Calculated properties

We ran r2SCAN on LiNiO2 (space group C2/m) (remark: the crystal is unstable) and found that its energy cost of O2 loss is 3.11 eV per molecule.
We ran r2SCAN on Li4GeO4 (space group Cmcm) and found that its energy cost of O2 loss is 7.44 eV per molecule and its mass of O2 liberated in step 1 per unit mass of starting material is 19.5 %.